Computed values

## rhombohedral bismuth telluride in R-3m, potassium replacing bismuth (K_{Bi})
hybrid DFT (HSE06) results
distance from the K atom to its nearest neighbour, Te (charge 0): 3.32 Å
displacement of the K atom from the lattice site (charge 0): 0.29 Å
distance from the K atom to its nearest neighbour, Te (charge -2): 3.33 Å
displacement of the K atom from the lattice site (charge -2): 0.02 Å

## alpha-aluminum oxide, carbon–germanium defect pair (C_{Al}–Ge_{Al}), charge state 0, C3 symmetry
DFT (r2SCAN) results
mean distance from C to 3 O neighbours (for the defect's C): 1.505 Å
net spin moment: 0 μB

## zircon-type hafnium silicate, iron replacing hafnium (Fe_{Hf}), charge +1, spin 7/2, about C1 symmetry, nucleus: Fe with 6 O at 1.98 to 2.18 Å, part of the defect and with the most spin
hybrid DFT (HSE06) results
remark: transition-metal guests' couplings missed their lab check; the orbital term is left out, and may be large
isotropic ⁵⁷Fe hyperfine coupling a: -16.3 MHz
axial ⁵⁷Fe hyperfine coupling b (A∥ = a + 2b): 0.09 MHz

## α-cristobalite SiO2(101) surface with 4.9 single silanol groups per nm², band of the Hf-O stretch of O bonded to Hf and Zn (mixed with the motion of the slab's own bonds; one mode per cell) at the reacting site after the step Zn-O-H* + Hf(NMe2)4 → Zn-O-Hf(NMe2)3* + HNMe2 (earlier: ZnMe2 binds at O-H and loses Me as CH4, then H2O replaces the grafted group's Me with OH, releasing CH4), cell area 1.6 nm²
r2SCAN+rVV10 results
remark: the product may have lower forms; less sure, as it couples to atoms that were held
share of the named motion in the band: 75 %

## unfunctionalized RuAl(110), ordered monolayer of the amine C6H7N (R-NH2 → RNH2*, R = phenyl), packing density 3.19 molecules/nm², 2 per supercell
rev-vdW-DF2 results
remark: this kind of calculation missed its lab check; r2SCAN+rVV10's magnetism here may be an artefact; such changes were mostly too negative; a ring has leant over, and binds through its carbons
change in work function on coating: -1.94 eV

## tetragonal (P42/nmc) Hf0.25Zr0.75O2 with Mg on 6.25% of the cation sites and compensating vacancies on 3.12% of the O sites, stress-free, one quasi-random Zr23Hf7Mg2O62 cell
HSE06 on r2SCAN+rVV10 geometries results
remark: not checked against measurements
calculated band gap (counting any defect levels): 5.73 eV

## 3C-silicon carbide in F-43m, gold replacing silicon (Au_{Si}), 3C polytype, charge 0, spin 3/2, about Td symmetry, nucleus: Si with 4 C at 1.88 to 1.89 Å, 6.18 Å from the atom with the most spin, mean of 12 alike
hybrid DFT (HSE06) results
remark: the isotropic part lacks core polarization
isotropic ²⁹Si hyperfine coupling a: -0.56 MHz
axial ²⁹Si hyperfine coupling b (A∥ = a + 2b): -0.31 MHz

## surface decomposition of CH3CHCH2N(CH3)CH3* to CH3N(CH3)CH2CHCH2* + H* on the Al termination of Ni2Al3(10-11)
harmonic transition-state theory on optB88-vdW//rev-vdW-DF2 results
remark: the same calculation in rev-vdW-DF2 missed its lab check on barriers; the barrier may be too low, as DFT didn't follow the whole path
log10 of the forward rate constant in s⁻¹ (200 °C): -1.6
log10 of the forward rate constant in s⁻¹ (300 °C): 0.9
log10 of the forward rate constant in s⁻¹ (400 °C): 2.7
log10 of the backward rate constant in s⁻¹ (300 °C, per site at unit coverages): -1.7

## reaction MoO2(acac)2* + O* → MoO2(CH3C(O)CHC(CH2)O)(acac)* + OH* on Mo(111), acac: acetylacetonate
harmonic transition-state theory on rev-vdW-DF2 results
remark: this method missed its lab check on barriers
log10 of the forward rate constant in s⁻¹ (200 °C, per site at unit coverages): 5.4
log10 of the forward rate constant in s⁻¹ (300 °C, per site at unit coverages): 6.7
log10 of the forward rate constant in s⁻¹ (400 °C, per site at unit coverages): 7.6

## body-centered tetragonal niobium dioxide in I41/a, iron at an interstitial site (Fe_{i})
hybrid DFT (HSE06) results
remark: this charge state isn't settled
distance from the Fe atom to its nearest neighbour, O (charge +6): 1.96 Å
distance from the Fe atom to its nearest neighbour, O (charge +4): 1.90 Å
distance from the Fe atom to its nearest neighbour, O (charge +3): 1.98 Å
distance from the Fe atom to its nearest neighbour, O (charge +1): 1.98 Å
distance from the Fe atom to its nearest neighbour, O (charge 0): 1.99 Å

## interstitial H near the interface of HfO2 on Ge(001), 0.2 Å into the Ge from interface 1, the upper (001) face of Ge against HfO2, bonded to 1 O at charge +1, bonded to 1 O at charge -1
DFT (r2SCAN) results
remark: one site in one model; one charge is only metastable; includes a wider rearrangement of the stack; its rebonding leaves an atom further out short of a bond; the same calculation in HSE06 missed its lab check
transition level above valence band of Ge (+1/0): 2.65 eV

## amorphous indium gallium oxide (In:Ga = 1:2 in atomic ratio) with interstitial hydrogen, 180-atom model no. 1
DD-PBE0 + transition-state theory with r2SCAN prefactors results
remark: a learned potential made the glass; the activation energy is too high, to judge by measurements
log10 of the defect's diffusivity in cm²/s (charge +1, at 100 °C): -19.2
log10 of the defect's diffusivity in cm²/s (charge +1, at 200 °C): -15.6
log10 of the defect's diffusivity in cm²/s (charge +1, at 300 °C): -13.2
log10 of the defect's diffusivity in cm²/s (charge +1, at 400 °C): -11.5